Simulation summary

Crystal & Space group & System & Method & Remark & Result \\
\hline
Al2SiO5 on GaN(0001) & - & N atom (bonded to 1 Si at 1.89 Å and 3 Ga at 1.93 to 2.01 Å; 0.8 Å into the GaN from the interface at the N face (000-1) of GaN) in a stack & r2SCAN ΔSCF on HSE06 geometries & atoms' shifts narrowly missed their lab check; one small model of the interface & N 1s binding energy shift relative to the average inside the GaN layer 0.26 eV \\
amorphous InGaZnO4 of low density (5.24 g/cm³) & - & Zn atom (bonded to 4 O; 2.41 Å from the defect) at interstitial H (charge -1; as a hydroxyl; nearest metals Zn at 2.4 Å, Zn at 2.4 Å, Ga at 2.6 Å, In at 2.9 Å and In at 3.5 Å) & HSE06 on r2SCAN geometries & such values missed their lab check; a learned potential made the glass; it may ionize in a larger cell; metals trap two of the electrons, and in HSE06 such forms are almost never as stable as charge +1 & C_Q (e²qQ/h) of ⁶⁷Zn 34.7 MHz \\
NiAl & Pm-3m & (310) surface, 15.4 Å slab, relaxed in the 1×1 cell, cut between atomic planes 0.90 Å apart, with Ni and Al outermost on both sides, for the Al atom 0.73 Å below the outermost atom & r²SCAN & r2SCAN probably overstates the clean faces' magnetism & vertical shift from the bulk lattice site (positive towards the vacuum) 0.11 Å; lateral displacement relative to the bulk-terminated position 0.09 Å; partial charge from Bader analysis 1.59 e; minimum Al-Ni distance 2.412 Å \\
gaseous IrCp(C2H4)2 & - & name: (cyclopentadienyl)bis(ethylene)iridium & ωB97X-D3(BJ) & - & shortest center-to-ligand Ir-C distance 2.096 Å; largest Ir–C separation between centre and ligand 2.271 Å; C2H4-Ir-C2H4 angle 94 degrees; C2H4-Ir-Cp angle 133 degrees \\
wurtzite Al$_{0.75}$Sc$_{0.25}$N with Mg on 4.17% of the cation sites and O on 4.17% of the anion sites & - & fully relaxed Al$_{34}$Sc$_{12}$Mg$_{2}$N$_{46}$O$_{2}$ supercell, one special quasi-random structure & PBEsol & - & piezoelectrically stiffened longitudinal sound velocity along the c axis 8.90 km s⁻¹ \\
H–Si(100)(2×1) with one Si–H bond per dimer atom & - & band of the antisymmetric B-Cl stretch of Cl bonded to B (one mode per cell) at the reacting site after the step Si-H* + BCl3 → Si-BCl2* + HCl, computational cell 1.2 nm² in area & PBEsol & not checked against measurements; the product may have lower forms & IR intensity per cell with the field normal to the surface 9.8 km/mol \\
a-SiO$_{2}$ (4.1 OH/nm²) & - & surface O atom (bonded to H and Si, and to Ta of the adsorbate; donating an H bond to O; 0.1 Å below the adsorbate-free surface's top heavy atom) beside intact adsorbed TaF5, surface concentration Γ = 0.69 nm⁻² & r2SCAN+rVV10 & one small patch, and a learned potential made the glass; the surface is metastable, as it has a lower form & length of the O–H bond 1.03 Å; length of the O–Si bond 1.64 Å; O–Ta bond length to the adsorbate 2.20 Å; H···A contact length of the donated hydrogen bond (A = O) 1.47 Å \\
tetragonal rutile tin(IV) oxide & - & V$_{Sn}$-mediated Si$_{Sn}$ diffusion, path: the lowest for long-range travel along one line, charge -4 & PBEsol & a rival form or path lies close; not checked against measurements & migration volume (positive if pressure raises the barrier) 3.7 Å³; ∂E$_{m}$/∂ε$_{biax}$ in the (001) plane, tensile strain positive -197 meV/%; min. dE_m/dε over orientations (uniaxial stress ∥ [100], tensile ε > 0) -40 meV/%; largest (most positive) strain coefficient of the migration energy among orientations, under uniaxial tension along [100] -36 meV/% \\
NiSi2 & - & A step (close-packed, with a square microfacet) on the (111) surface, fluorite structure, unreconstructed, terrace ending in a whole Si-Ni-Si layer, one layer high, from the vicinal (223) surface with terraces 15.4 Å wide, lowest-energy edge termination in PBEsol at midway chemical potentials, whose least coordinated atom is Si with 5 neighbours, stoichiometric & LDA on rescaled PBEsol geometries & such dipoles came out smaller than the few measured ones & electric dipole moment of one repeat length of step (positive for work function change ΔΦ < 0) -0.352 D \\
the reaction CH3C(O)CHCHCHCHCH* → CH2C(O)CHCHCHCHCH* + H* on Mo(110) & - & - & harmonic transition-state theory on r2SCAN+rVV10//rev-vdW-DF2 & the same calculation in rev-vdW-DF2 missed its lab check on barriers & log10(k$_{1}$/s⁻¹), forward step, T = 200 °C 5.8; log10(k$_{1}$/s⁻¹), forward step, T = 300 °C 7.0; log10(k$_{1}$/s⁻¹), forward step, T = 400 °C 7.9; log10 of the reverse rate constant in s⁻¹ at 300 °C, per site at unit coverages 0.6 \\
gas-phase dissociation MoO2(NMe2) → MoO(NMe2) + O & - & - & ωB97M-V//ωB97X-D3(BJ) & not checked against measurements & dissociation energy at 0 K 6.51 eV \\
clean (110) surface of tungsten & - & ZrCl4 adsorbed on a full inhibitor layer of aniline (bound by aniline → C6H6N* + ½ H2; 2.0 per nm²), less one molecule per cell,, 1.48 nm² of surface per supercell & r2SCAN+rVV10 & - & shortest distance from the molecule's Cl to the surface's W 2.54 Å; shortest distance from the molecule's Zr to the surface's W 2.73 Å; h(Zr) of the precursor above the uppermost heavy atom of the unperturbed layer 0.0 Å; net Bader charge on the adsorbed molecule -0.93 e \\